Computed values

monoclinic ZrO2 [P21/c], S on O's site, charge -1, spin 1/2, on the O site with 3 Zr at a mean 2.09 Å, about C1 symmetry, nucleus: O with 4 Zr at 2.14 to 2.23 Å, 2.17 Å from the atom with the most spin by r2SCAN on HSE06 geometries (remark: in a test radical the isotropic part was over 25% off the all-electron value) → isotropic ¹⁷O hyperfine coupling a -0.52 MHz, axial ¹⁷O hyperfine coupling b (A∥ = a + 2b) -2.35 MHz
diamond cubic Si [Fd-3m], Pt on Si's site next to interstitial O, in its lowest form at each charge by HSE06 → change in formation energy at a hydrostatic volume change of -1.5% (charge 0) 89 meV, change in formation energy at a hydrostatic volume change of +1.5% (charge 0) -87 meV, change in formation energy at -2% biaxial strain in the (001) plane in the most favourable orientation (charge 0) -162 meV, change in formation energy at +2% biaxial strain in the (001) plane in the most favourable orientation (charge 0) -294 meV, change in formation energy at -1% strain under uniaxial stress along [110] in the most favourable orientation (charge 0) -89 meV, change in formation energy at +1% strain under uniaxial stress along [110] in the most favourable orientation (charge 0) -165 meV
α-Al2O3 [R-3c], La on Al's site next to interstitial O, charge -1, spin 1/2, about C1 symmetry, nucleus: O with 2 Al at 1.85 Å, 1 O at 1.87 Å and 1 La at 2.44 Å, part of the defect and with the most spin by PBEsol on HSE06 geometries (remark: this charge is never the stable one) → isotropic ¹⁷O hyperfine coupling a -48.8 MHz, axial ¹⁷O hyperfine coupling b (A∥ = a + 2b) -80.5 MHz, quadrupole coupling eQVzz/h of ¹⁷O -5.61 MHz, net spin on the atom (in its Voronoi cell) 0.464 electrons
a shorted capacitor of polar (Pca21) Hf0.5Zr0.5O2 (001) on Ti-ended TiN(111) and under Al(111), 8 cation planes thick, ordered alloy, rock-salt TiN and fcc Al strained to fit the film, abrupt single-domain model, polarization counted from cubic fluorite by spin-polarized r2SCAN+rVV10 on geometries relaxed without spin (remark: not checked against measurements; the top electrode is strained by up to 6.9%; an electrode reconstructed) → energy difference between the polarities (polarized up minus down) -0.45 J/m²
rutile stannic oxide, ruthenium atom occupying a tin lattice site, charge +1, spin 3/2, about D2h symmetry, nucleus: O with 1 Ru at 1.95 Å and 2 Sn at 2.11 to 2.13 Å, 1.95 Å from the atom with the most spin, mean of 4 alike by HSE06 → isotropic ¹⁷O hyperfine coupling a -3.46 MHz, axial ¹⁷O hyperfine coupling b (A∥ = a + 2b) -5.21 MHz, quadrupole coupling eQVzz/h of ¹⁷O 5.98 MHz, field-gradient asymmetry η 0.46, net spin on the atom (in its Voronoi cell) 0.129 electrons, net s spin on the atom (in its PAW sphere) 0.002 electrons
hydroxylated m-HfO2(-111) (2.3 terminal OH and 2.3 μ-OH per nm²), band of the skeletal bend at C bonded to Mo and O (mixed with the skeletal bend at Mo bonded to five C and O; the 3rd highest in wavenumber of 4 such; one mode per cell) at the reacting site after the step Mo(CO)6 → Mo(CO)5* + CO, cell area 1.3 nm² by PBEsol (remark: not checked against measurements; the product may have lower forms) → infrared intensity (per cell, field normal to the surface) 0.7 km/mol
clean Rh(111), band of the symmetric Rh-O stretch of O bonded to C and three Rh (mixed with the motion of the slab's own bonds; skeletal bend at Rh bonded to O and 9 Rh; one mode per cell) at the reacting site before the step OMe* → O* + CH3* (earlier: OMe is adsorbed alone), cell area 1.0 nm² by r2SCAN+rVV10 → mean length of the stretching bonds 2.125 Å, Cartesian force constant between the bond's two atoms (along the bond) 4.7 eV/Å², share of the named motion in the band 56 %
EtCp elimination from Al(CH3CH(CH2)CH3)2(EtCp)* to Al(CH3CH(CH2)CH3)2* + EtCp* on the Al-terminated Ni2Al3(10-11) slab by rev-vdW-DF2 (remark: this method missed its lab check; an adsorbate's ring lies on the surface, and has nearly left its metal) → activation barrier from the adsorbed reactant 0.14 eV
cubic trinickel silicide [Pm-3m], sodium atom occupying a nickel lattice site, Δμi ≤ 0 and vacancy E_f ≥ 0 as the only bounds on the rich limits, no limits from other compounds by r2SCAN (remark: not checked against measurements) → solution energy (Ni-rich, Na from bulk Na) 3.09 eV, solution energy (Si-rich, Na from bulk Na) 2.51 eV
H at an interstitial site in amorphous Ga-Sn oxide (Ga:Sn = 1:1 at. ratio), site average, EF at the conduction-band edge, referenced to ½H2 by r2SCAN (remark: a learned potential made the glass; not checked against measurements) → formation energy (charge +1) -1.02 eV, formation energy (charge -1, counting only the hydride at -1) 1.38 eV
transition state for the gas-phase ligand-exchange reaction RuH2(O)F2 + SiH4 → RuH3(O)F + SiH3F, on the singlet surface by ωB97X-D3(BJ) → Ru-F distance (breaking bond) 1.99 Å, Ru-F Mayer bond order (breaking bond) 0.48, Si-H distance (breaking bond) 1.61 Å, Si-H Mayer bond order (breaking bond) 0.48, Ru-H distance (forming bond) 1.78 Å, Ru-H Mayer bond order (forming bond) 0.42
single P atom interacting with a perfect free-standing monolayer of 1H-WS2 by RPBE-D3(0) on r2SCAN+rVV10 geometries (remark: r2SCAN+rVV10 missed the one such barrier measured; partly strain, at r2SCAN+rVV10's lattice constant) → energy relative to the free atom (at the transition state for passing through) 3.43 eV
interstitial N at the coincidence interface of tetragonal MoSi2(110) with β-Si3N4(0001), 0.53 nm² of interface per solute atom, surface cell ratio 3:1, relative rotation 29.9°, residual Si3N4 strain 3.1% / 2.8% by RPBE (remark: the same calculation in r2SCAN missed its lab check; an idealized interface, with no sites tried inside the Si3N4; the fracture surfaces are metastable; holds only for this coverage, as the guest rebuilds the face; includes a transfer of charge that parted faces wouldn't have) → Rice-Wang change in the work of separation per solute atom (negative if embrittling) (solute on the Si3N4 fracture surface) 1.43 eV
non-crystalline Ga-Zn oxide of metal composition Ga:Zn = 2:1, O atom (bonded to 2 Ga and 1 Zn; 2.79 Å from the defect) at interstitial H (charge -1; as H on metal; nearest metals Ga at 1.5 Å, Zn at 2.2 Å, Ga at 2.7 Å, Ga at 3.2 Å and Zn at 3.7 Å) by HSE06 on r2SCAN geometries (remark: such values missed their lab check; a learned potential made the glass; usually not the lowest form at this charge) → quadrupole coupling C_Q of ¹⁷O 5.26 MHz
α-cristobalite SiO2(101) with 4.9 single silanols per nm², reaction O-Sn(NMe2)3* + H2O2 → O-Sn(NMe2)2(OOH)* + HNMe2 (co-reactant's ligand exchange; following O-H* + Sn(NMe2)4 → O-Sn(NMe2)3* + HNMe2; the grafted Sn is bonded to one O of the surface), 1.63 nm² cell by HSE06-D3(BJ)//r2SCAN+rVV10 with a ωB97M-V cluster correction (remark: not checked against measurements) → adsorption energy before reaction (negative if bound) -0.83 eV, reaction energy (from the separated reactants to the separated products) -0.23 eV, reaction energy (from the separated reactants to the adsorbed products, before desorption) -1.00 eV, desorption energy of the gaseous product 0.77 eV
amorphous InGaZnO4 surface with 6.9 OH groups per nm², band of the bend of OH bonded to Ga and In (mixed with the bend of OH bonded to two Zn; the 3rd highest in wavenumber of 3 such; 2 modes per cell) at the reacting site before the step O-H* + O-SiH2(NEt2)* → (O)2SiH2* + HNEt2 (earlier: SiH2(NEt2)2 binds at O-H and loses NEt2 as HNEt2), cell area 1.2 nm² by r2SCAN+rVV10 (remark: not checked against measurements; one small patch, and a learned potential made the glass) → infrared intensity (per cell, field normal to the surface) 27 km/mol
non-crystalline In-Zn oxide of metal composition In:Zn = 1:5, 11 non-hydroxyl O atoms (those within 4 Å of the defect) at interstitial H (charge -1; as a hydroxyl; nearest metals Zn at 2.5 Å, Zn at 2.6 Å, Zn at 2.6 Å, Zn at 2.7 Å and In at 2.7 Å) by r2SCAN (remark: not checked against measurements; a learned potential made the glass; it may ionize in a larger cell; metals trap two of the electrons, and in HSE06 such forms are almost never as stable as charge +1; includes a lasting rearrangement of the glass; without the cell's charged background, about 0.2 eV higher per unit of positive charge) → mean initial-state O 1s binding-energy shift (relative to the same atoms without the defect) -0.12 eV
hexagonal molybdenum monocarbide [P-6m2], interstitial sodium diffusion by r2SCAN → Bader charge of Na (at the transition state) 0.67 e, magnetic moment of Na (at the transition state) 0 μB, relaxation volume (at the transition state) 15.1 Å³, shortest Na-C distance (at the transition state) 1.98 Å, shortest Na-Mo distance (at the transition state) 2.23 Å
TaC [Fm-3m], Os on C's site by r2SCAN → Bader charge of Os -1.52 e, magnetic moment of Os 0 μB, relaxation volume 15.3 Å³, shortest Os-Ta distance 2.43 Å
zincite (zinc(II) oxide), rhenium atom occupying a zinc lattice site, charge q = +3, electron spin 1, symmetry ≈ C_3v by r2SCAN on HSE06 geometries → net spin on all the O atoms 0.49 electrons, net spin on all the Re atoms 1.43 electrons, net spin on all the Zn atoms 0.08 electrons
α-quartz germanium oxide [P3121], oxygen-site vacancy, spin magnetic moments of 0 and 1 μB in charge states +2 and +1, respectively by DD-r2SCAN (remark: one charge is never the lowest (negative U); an unsure charge correction) → mass-weighted displacement ΔQ between the charge states (+2/+1) 12.52 amu^½ Å, largest displacement of an atom between the charge states (+2/+1) 1.26 Å
clean W(110), one impact of a neutral 75 eV Ar atom, perpendicular incidence, impact site 0.1 Å from the centre of the largest hollow among the top atoms, path missing one top W by 1.57 Å and another top W by 1.73 Å, slab temperature 0 K by r2SCAN (remark: not checked against measurements; an atom ended towards the impact's periodic image; a longer run might end differently; one trajectory, not a mean) → lasting energy change (of the relaxed slab and whatever left it, at rest, over the untouched slab and the free projectile) 3.53 eV
Hf(CpH)Cl2 adsorbed on Hf/N-terminated HfN(100) by r2SCAN+rVV10//rev-vdW-DF2 (remark: the same calculation in rev-vdW-DF2 missed its lab check) → formation energy (against Hf(s), CH4(g), HCl(g) and H2(g)) -0.57 eV
bilayer of BiTeI (I-Bi-Te from the bottom) on BiTeI (Te-Bi-I from the bottom) in AbC AcB stacking, atomic planes listed from the bottom, A/B/C for anions and a/b/c for cations by optB86b-vdW (remark: not checked against measurements) → electrostatic potential step (vacuum above minus below) 5.7 mV, interlayer shear mode of rigid layers 10.4 cm-1, interlayer breathing mode of rigid layers 20.9 cm-1, mean electrostatic potential at the upper layer's atoms minus the lower's 5.8 mV
reaction Ti(N(CH3)2)2Cl2* → Ti(N(CH3)2)Cl2* + N(CH3)2* on Al-terminated γ-TiAl(110) precovered with 3.7 N(CH3)2 per nm², surface cell area 1.37 nm² by harmonic transition-state theory on rev-vdW-DF2 (remark: this method missed its lab check on clean surfaces' barriers; the layer rearranges into a higher form than its reference, and a lower one may exist; may be too fast, as any rise to the separated fragments isn't counted) → log10 of the forward rate constant in s⁻¹ (200 °C) -20.1, log10 of the forward rate constant in s⁻¹ (300 °C) -15.3, log10 of the forward rate constant in s⁻¹ (400 °C) -11.9, log10 of the reaction probability per collision from the gas (300 °C, if the layer doesn't block it) -28.4
clean Ir(111), band of the symmetric B-F stretch of F bonded to B (one mode per cell) at the reacting site before the step F* + BF2* → BF3 (earlier: BF3 dissociates at its bond to F), cell area 1.0 nm² by r2SCAN+rVV10 (remark: not checked against measurements) → infrared intensity (per cell, field normal to the surface) 170 km/mol
aqueous-phase reaction between HOCl and Ge(OH)(GeH3)3 forming HCl and Ge(OH)(GeH3)2(OGeH3), 1 mol dm⁻³ in pure water, undissociated forms, no explicit solvent by r2SCAN-D4/SMD//B3LYP-D4 (remark: checked against only a few measurements) → Gibbs energy of reaction at 25 °C -275.4 kJ/mol
SrTiO3(001) (tetragonal phase, TiO2 termination, no adsorbates), etch step *TiCl + HCl(g) → *TiCl-Cl + H (on 1 O) (HCl splitting its H-Cl bond; once the site has reacted with 1 HCl), 1.21 nm² surface cell by r2SCAN+rVV10 (remark: not checked against measurements; a higher saddle may lie on the way; other bonds change too; the product isn't quite the equation's; the saddle covers only a later part of the step; the saddle covers only part of the step; the saddle may be that of another motion) → reverse barrier 1.23 eV
amorphous Ga-Zn oxide (Ga:Zn = 1:1), O atom (neighbours Ga at 1.81 Å (which has 4 O), Zn at 1.88 Å (4 O), Zn at 1.96 Å (4 O)), defect-free, quenched sample 5, 1 eV broadening, energy scale calibrated to ZnO's measured peak by r2SCAN with half a core hole (remark: such values missed their lab check; a learned potential made the glass) → onset of the O K-edge absorption (where the cross-section reaches 0.25 Mb) 532.50 eV, centroid of the O K-edge absorption (over 528 to 548 eV) 539.09 eV, peak energy of the O K-edge absorption (the only peak) 537.2 eV
orthorhombic molybdenum mononitride [Pnma], interstitial fluorine atom, in 1 bar HF + 1 bar H2, provided no compound precipitates by r2SCAN+rVV10 on rescaled r2SCAN geometries (remark: not checked against measurements; the defect's cell may have distorted, which slightly raises its energy) → log10 of the solubility in F atoms per host atom (100 °C) -63.3, log10 of the solubility in F atoms per host atom (400 °C) -37.5, log10 of the solubility in F atoms per host atom (800 °C) -25.4
gaseous Ni(CNMe), name: (methyl isocyanide)nickel by binary-encounter-Bethe (BEB) theory on G0W0 levels//ωB97X-D3(BJ) (remark: not checked against measurements) → total electron-impact ionization cross section at 50 eV 12.4 Å², total electron-impact ionization cross section at 70 eV 13.4 Å², total electron-impact ionization cross section at 100 eV 13.5 Å², total electron-impact ionization cross section at 200 eV 11.8 Å², total electron-impact ionization cross section at 500 eV 7.75 Å², total electron-impact ionization cross section at 1000 eV 4.97 Å²
wurtzite aluminum nitride, complex formed by a boron atom occupying an aluminum lattice site and an aluminum-site vacancy, charge -1, spin 1, about C1 symmetry, nucleus: Al with 4 N at 1.87 to 1.95 Å, 1.95 Å from the atom with the most spin by DD-PBE0 on HSE06 geometries (remark: the isotropic part lacks core polarization) → isotropic ²⁷Al hyperfine coupling a -12.5 MHz, axial ²⁷Al hyperfine coupling b (A∥ = a + 2b) 0.40 MHz